DFT results

| Compound | Space group | Case | Theory | Remark | Result |
|---|---|---|---|---|---|
| Mo3Ni2O8 | P6_3mc, No. 186 | Zn replacing Ni (6-fold site), on 1 of 4 sublattice sites | DFT-PBEsol | - | net spin moment of the cell 6 μB; largest spin moment on one atom 1.480 μB |
| W2Ba3O9 | R-3c, No. 167 | Sb replacing W, on 1 of 4 sublattice sites | DFT-r2SCAN | - | net spin moment of the cell 1 μB; largest spin moment on one atom 0.151 μB |
| AgCN4H4 | P-1, No. 2 | neutral H vacancy (site 4 of 4), periodic cell with 40 atoms | TASK | - | net spin moment of the cell 0.997 μB |
| Ga3InSc4N8 | P3m1, No. 156 | neutral N vacancy (site 7 of 8), periodic cell with 48 atoms | DFT-r2SCAN | doubtful: the moment doesn't fit the electron count, so bands are partly filled on this k-mesh | net spin moment of the cell 0.875 μB; largest spin moment on one atom 0.062 μB |
| K2WO3S | P-1 | Ta substituting for W, 1 in 4 | DFT (LDA) | - | net spin moment of the cell 1 μB; largest spin moment on one atom 0.487 μB |
| t-hafnium oxide | - | Re replacing Hf, on 1 of 16 sublattice sites | DFT-PBEsol | - | net spin moment of the cell 1 μB; largest spin moment on one atom 0.562 μB |
| Mg3BN3 (magnesium boron nitride) | P4/mmm, No. 123 | Pt replacing B, on 1 of 8 sublattice sites | DFT-r2SCAN | doubtful | net spin moment of the cell 3 μB |
| cubic yttrium oxide | Ia-3, No. 206 | Gd replacing Y (site 2 of 2), on 1 of 16 sublattice sites | DFT-r2SCAN | - | net spin moment of the cell 7 μB; largest spin moment on one atom 6.911 μB |